Computed values

ωB97M-V/SMD//B3LYP-D4 with no outer waters run on [CrCl(H₂O)₄]⁺(aq), square pyramidal, quintet finished: Wiberg bond order from Cr to Cl = 0.47, lowest Wiberg bond order from Cr to water = 0.12, highest Wiberg bond order from Cr to water = 0.27